[DFT-HSE06] quartz (SiO2) [P3_221, no. 154], defect pair of Zr replacing Si and a missing O atom, charge -1, spin 1/2, about C1 symmetry, nucleus: O with 2 Si at 1.60 to 1.62 Å, 3.63 Å from the atom with the most spin: principal ¹⁷O hyperfine value (smallest in size) = -5.61 MHz, principal ¹⁷O hyperfine value (middle in size) = -5.81 MHz, principal ¹⁷O hyperfine value (largest in size) = -7.95 MHz, core-polarization part of the isotropic ¹⁷O hyperfine coupling = 0.37 MHz
[DFT-HSE06] α-Al2O3, missing Al atom, charge +2, spin 3/2, about C1 symmetry, nucleus: O with 4 Al at 1.86 to 1.98 Å, 2.3 Å from the atom with the most spin (remark: a lower, rearranged state exists; the state is in doubt): principal ¹⁷O hyperfine value (smallest in size) = -1.95 MHz, principal ¹⁷O hyperfine value (middle in size) = -2.03 MHz, principal ¹⁷O hyperfine value (largest in size) = -23.7 MHz, core-polarization part of the isotropic ¹⁷O hyperfine coupling = 5.91 MHz
[DFT-HSE06] monoclinic HfO2 [P2_1/c, no. 14], defect pair of N replacing O and Si replacing Hf, charge +2, spin 1/2, on the O site with 3 Hf at a mean 2.08 Å, about C1 symmetry, nucleus: O with 3 Hf at 2.04 to 2.12 Å, 2.61 Å from the atom with the most spin: principal ¹⁷O hyperfine value (smallest in size) = -11.2 MHz, principal ¹⁷O hyperfine value (middle in size) = -11.2 MHz, principal ¹⁷O hyperfine value (largest in size) = -22.2 MHz, core-polarization part of the isotropic ¹⁷O hyperfine coupling = 2.56 MHz